Simulation summary

Ba3Sc2O7(103) (I4/mmm, #139), O termination above Ba and ScO
functional: DFT (r2SCAN)
work function: 4.06 eV

InSiTe3 (P-31m, #162), missing Te atom
functional: hybrid DFT (HSE06)
remark: further charges may be stable
transition level above valence band (+2/0): 0.32 eV
transition level below conduction band (+2/0): 0.63 eV

Cd3SiO5 (P4/nmm, #129), In substituting for Cd, 2c site (0.25, 0.25, 0.46), most favorable growth conditions for this defect
functional: r2SCAN with HSE06 band edges
remark: further charges may be stable
formation energy with Fermi level at valence band top (charge +1): -2.56 eV
formation energy with Fermi level at valence band top (charge 0): -0.07 eV

brannerite-type ZnV2O6 (C2/m, #12), missing Zn atom, in the growth environment that most promotes this defect
functional: r2SCAN with HSE06 band edges
formation energy with Fermi level at valence band top (charge +4): -1.06 eV
formation energy with Fermi level at valence band top (charge +3): -0.73 eV
formation energy with Fermi level at valence band top (charge +2): 0.17 eV
formation energy with Fermi level at valence band top (charge +1): 1.95 eV
formation energy with Fermi level at valence band top (charge -2): 5.97 eV

CaYPt4Si4(100) (P4mm, #99), YPt2Si2 termination above CaPt2Si2 and, on the other side, CaPt2Si2 termination above YPt2Si2
functional: DFT (r2SCAN)
mean surface energy: 1.29 J/m²
mean tensile surface stress averaged over directions: 2.3 N/m

Ruddlesden-Popper Ba2SnO4, neutral missing Sn atom, in the tin-rich limit
functional: DFT (r2SCAN)
defect formation energy: 9.98 eV

TmCuSi(10-10) (P63/mmc, #194), half a plane of Tm termination above CuSi
functional: DFT (r2SCAN)
work function: 2.52 eV

Ag2GeTeS2 (Imm2, #44), Al substituting for Ge, in the growth environment that most promotes this defect
functional: r2SCAN+rVV10 with HSE06 band edges
formation energy with Fermi level in mid gap: 0.86 eV

Ba2SrTeO6(001) (C2/m, #12), half a plane of Sr termination above O
functional: DFT (r2SCAN)
outer atoms move out from slab middle (Sr): -0.17 Å

MnP-type FeAs(001), As termination above Fe
functional: DFT (r2SCAN)
outer atoms move out from slab middle (As): 0.18 Å

BaHfSi3O9 (P-6c2, #188), Ba vacancy diffusion, ion charge: 2, path: the easiest
functional: r2SCAN on a learned potential's paths
migration barrier: 1.64 eV

Si2ON2 (Cmc21), B on Si's site, in the growth that favours it most
functional: r2SCAN with HSE06 band edges
remark: further charges may be stable
formation energy with Fermi level in mid gap: 1.54 eV